PBE0 predicts that MgIn7Si4F24 in P-43m, no. 215 has a calculated bandgap of 2.57 eV.